First-principles data

a-InGaZnO4, In atom (bonded to 5 O; 3.24 Å from the defect) at an O vacancy (charge +2; the missing O was bonded to 2 Ga and 1 Zn; nearest metals Ga at 2.1 Å, Zn at 2.2 Å, Ga at 2.6 Å, Zn at 3.0 Å and In at 3.2 Å)
functional: LAK on r2SCAN geometries
remark: such values missed their lab check, which had only other elements; a learned potential made the glass
¹¹⁵In nuclear quadrupole coupling constant (C_Q): 152 MHz